Simulation summary

Within DFT (r2SCAN), EuPdAs (space group P6$_3$/mmc, hexagonal) is found to have a heat of formation of -1.16 eV atom⁻¹.

Within hybrid DFT (HSE06), AgSn$_3$SbTe$_5$ (space group R3m, rhombohedral) is found to have a calculated lowest direct bandgap of 0.23 eV.